DFT results

Q: What does SevenNet-l3i5 (machine-learned potential) give for a Ga_Pd center in Pd (No. 225) (site fraction 1/27)?
A: The substitution energy is -2.07 eV.

Q: What does PBEsol+D3 give for a Ge_Ga center in InGaO₃ (No. 161) (site fraction 1/8) (remark: doubtful: it includes the strain energy of another functional's geometry)?
A: The substitution energy is 1.38 eV.

Q: What does DFT-r2SCAN give for an Al_Ga center in Sc₂GaN₃ (No. 164) (site fraction 1/4) (remark: doubtful: it includes the strain energy of another functional's geometry)?
A: The substitution energy is -2.23 eV.

Q: What does DFT-PBE give for a P_Si center in 3C-SiC (No. 216) (site fraction 1/16)?
A: The substitution energy is 1.45 eV.

Task: estimate the r2SCAN+rVV10 result for a Pt_Fe center (12-fold site) in Fe₂As (No. 129) (site fraction 1/16) (remark: doubtful: it includes the strain energy of another functional's geometry).
Answer: substitution energy -0.06 eV

Q: What does DFT-PBEsol give for an Al_Zn center in ZnCo₂S₄ (No. 141) (site fraction 1/4)?
A: The substitution energy is -0.39 eV.

Task: estimate the DFT (LDA) result for a Pb_Ge center (site 1 of 2) in SiGe (No. 186) (site fraction 1/16) (remark: doubtful: it includes the strain energy of another functional's geometry).
Answer: substitution energy 1.09 eV

Task: estimate the PBE+D3(BJ) result for a Sb_Ge center (site 2 of 3) in Ge₃Si₃N₈ (No. 6) (site fraction 1/6) (remark: doubtful: it includes the strain energy of another functional's geometry).
Answer: substitution energy 4.01 eV

Q: What does PBE+D3 give for a Ga_Al center (3-fold site) in Al₂NP (No. 156) ((0001) biaxial strain ε_∥ = -0.5% (ordered-cell indexing), 1 of 18 sublattice sites) (remark: doubtful: it includes the strain energy of another functional's geometry)?
A: The substitution energy is 1.19 eV.

Q: What does PET-OMAD-S (machine-learned potential) give for a Ta_W center (site 2 of 3) in W₃MoO₁₂ (No. 75) (site fraction 1/6)?
A: The substitution energy is -0.84 eV.

Q: What does DFT-PBE give for a Sn_Bi center in Au₄PbBi (No. 119) (-0.8% biaxial strain in the (001) plane, 1/4 doping)?
A: The substitution energy is 0.07 eV.

Q: What does r2SCAN+rVV10 give for an Y_Hf center in β-HfNI (site fraction 1/8) (remark: doubtful: it includes the strain energy of another functional's geometry)?
A: The substitution energy is 0.46 eV.

Task: estimate the rVV10 result for a Br_Cl center in α-BeCl₂ (site fraction 1/20).
Answer: substitution energy 0.55 eV

Task: estimate the MACE-MPA-0 (machine-learned potential) result for N substituting for O (3-fold site) in LaTi2BiO6 (R32) (1 in 18).
Answer: substitution energy 1.70 eV

Task: estimate the SevenNet-0+D3(BJ) (machine-learned potential) result for a S_Te center (site 2 of 3) in tsumoite (BiTe) (site fraction 1/18).
Answer: substitution energy -0.26 eV

Q: What does DFT-PBEsol give for a Hg_Li center in NaLiNb₂O₆ (No. 146) (site fraction 1/4)?
A: The substitution energy is 4.87 eV.

Task: estimate the DFT-PBEsol result for a Cl_O center (site 5 of 5) in WReO₆ (No. 51) (site fraction 1/24) (remark: doubtful).
Answer: substitution energy 1.81 eV

Q: What does DFT-PBEsol give for an As_S center in a sheet of MoS₂ (site fraction 1/24)?
A: The substitution energy is 2.18 eV.

Q: What does DFT-r2SCAN give for a Ga_Ge center in GeSi₃C₃Sn (No. 156) (site fraction 1/4) (remark: doubtful: it includes the strain energy of another functional's geometry)?
A: The substitution energy is -0.18 eV.

Q: What does DFT (LDA) give for a Pb_Sb center (site 3 of 5) in BiSb₅Te₆ (No. 156) (site fraction 1/15) (remark: doubtful: it includes the strain energy of another functional's geometry)?
A: The substitution energy is -0.24 eV.

Task: estimate the PET-OMat-S (machine-learned potential) result for an I_Se center (site 2 of 3) in Hf₂ZrSe₆ (No. 164) (site fraction 1/24) (remark: doubtful: it includes the strain energy of another functional's geometry).
Answer: substitution energy 0.29 eV

Task: estimate the DFT-r2SCAN result for Hg substituting for Al (4-fold site) in MgAl2O4 (R3m) (1 in 8) (remark: doubtful: it includes the strain energy of another functional's geometry).
Answer: substitution energy 8.54 eV

Q: What does DFT-PBE give for an As_P center (next to 4 In) in In₃Al₃P₂Sb₄ (No. 156) (site fraction 1/6)?
A: The substitution energy is -0.10 eV.

Q: What does PET-MAD-S 1.6 (machine-learned potential) give for an As_Ge center (site 1 of 4) in SnGe₄Si₇ (No. 1) (site fraction 1/8)?
A: The substitution energy is -0.07 eV.

Q: What does DFT (LDA) give for a Bi_Te center (site 1 of 3) in WMoSTe₃ (No. 164) (site fraction 1/18) (remark: doubtful: it includes the strain energy of another functional's geometry)?
A: The substitution energy is 1.39 eV.

Task: estimate the PET-OMat-S (machine-learned potential) result for Ge substituting for Ga (site 1 of 5) in Ga5AlPAs5 (Pm) (1 in 10).
Answer: substitution energy 1.00 eV

Q: What does WC give for Ta substituting for W in tetragonal WSi2 (I4/mmm) (under -3.6% of biaxial strain in the (001) plane, 1 in 9) (remark: doubtful: it includes the strain energy of another functional's geometry)?
A: The substitution energy is -0.07 eV.

Q: What does DFT-r2SCAN give for Sn substituting for Al in NaAlSi (P4/nmm) (1 in 8)?
A: The substitution energy is 1.15 eV.

Task: estimate the r2SCAN+D4 result for an Ag_Au center in face-centered cubic Au (site fraction 1/27) (remark: doubtful: it includes the strain energy of another functional's geometry).
Answer: substitution energy -0.25 eV

Task: estimate the PET-MAD-S 1.6+D3(BJ) (machine-learned potential) result for a Sn_Al center (site 2 of 2) in GaAlAs₂ (No. 156) (site fraction 1/8).
Answer: substitution energy 1.17 eV

Q: What does SevenNet-l3i5 (machine-learned potential) give for a P_S center (next to 2 Hf and 1 Ti) in HfTiS₂Se₂ (No. 6) (site fraction 1/8) (remark: doubtful: it includes the strain energy of another functional's geometry)?
A: The substitution energy is 2.05 eV.

Q: What does DFT-PBE give for a Nb_Hf center (site 2 of 2) in Hf₃ZrC₄ (No. 166) (site fraction 1/12)?
A: The substitution energy is 0.58 eV.